| crystal | symmetry | functional | interband ε2 (3 eV) | interband ε2 (5 eV) |
|---|---|---|---|---|
| Mg2RuGe2 | C2/m | DFT-r2SCAN | 16 | 9.3 |
| LaRhN3 | Cmmm | DFT-r2SCAN | 8.2 | 5.0 |